Computed values

When Fe2Co2Ni (space group I4mm) (+3.6% shear strain between [110] and [001]) is calculated with EAM (force field), the energy difference ΔE with respect to the unstrained lattice is 5.581 meV/atom and the τ is 4.381 GPa.

We ran MEAM (force field) on Co2Pd (space group Immm) (+3% biaxial strain in the (001) plane, other dimensions held) and found that its energy difference ΔE with respect to the unstrained lattice is 37.40 meV/atom and its mean biaxial stress (tension positive) is 14.83 GPa.

When LaAlO3 (space group Imma) (+1% uniaxial strain along [001]) is calculated with MACE-MPA-0+D3(BJ) (machine-learned potential), the energy difference ΔE with respect to the unstrained lattice is 1.075 meV/atom and the longitudinal stress in uniaxial tension (+) or compression (−) is 3.125 GPa.

When In8SeSTe6 (space group Cmm2) (+3% uniaxial strain along [001], other dimensions held) is calculated with PET-MAD-S 1.6 (machine-learned potential), the energy difference ΔE with respect to the unstrained lattice is 2.681 meV/atom and the longitudinal stress in uniaxial tension (+) or compression (−) is 0.853 GPa.

When Fe2CoPd (space group P4/mmm) (-1.5% biaxial strain in the (001) plane) is calculated with EAM (force field), the energy difference ΔE with respect to the unstrained lattice is 0.692 meV/atom and the mean biaxial stress (tension positive) is -0.692 GPa.

When HgZnSe2 (space group R3m) (+2% biaxial strain in the (0001) plane) is calculated with PBEsol+D3(BJ), the energy difference ΔE with respect to the unstrained lattice is 5.242 meV/atom and the mean biaxial stress (tension positive) is 1.721 GPa.

We ran LDA on GeSnO4 (space group Cmmm) (+1.5% uniaxial strain along [010]) and found that its energy difference ΔE with respect to the unstrained lattice is 2.920 meV/atom and its longitudinal stress in uniaxial tension (+) or compression (−) is 5.936 GPa.

We ran GFN1-xTB (tight binding) on Bi2Se3 (space group Pnma) (-0.8% biaxial strain in the (010) plane) and found that its energy difference ΔE with respect to the unstrained lattice is 0.969 meV/atom and its mean biaxial stress (tension positive) is -0.769 GPa.

When YScAlN3 (space group P3m1) (-1.2% uniaxial strain along [1-100]) is calculated with LDA, the energy difference ΔE with respect to the unstrained lattice is 1.647 meV/atom and the longitudinal stress in uniaxial tension (+) or compression (−) is -3.907 GPa.

When HfZrVTe6 (space group P3m1) (+3% uniaxial strain along [1-100]) is calculated with PBE+D3(BJ) (remark: doubtful), the energy difference ΔE with respect to the unstrained lattice is 4.084 meV/atom.

When AlB2-type VB2 (space group P6/mmm) (-1% biaxial strain in the (0001) plane) is calculated with MACE-MPA-0 (machine-learned potential), the energy difference ΔE with respect to the unstrained lattice is 3.565 meV/atom and the mean biaxial stress (tension positive) is -7.377 GPa.

When CoNi4Si10 (space group I4/mmm) (+0.5% biaxial strain in the (001) plane) is calculated with MACE-MPA-0 (machine-learned potential), the energy difference ΔE with respect to the unstrained lattice is 0.387 meV/atom and the mean biaxial stress (tension positive) is 0.926 GPa.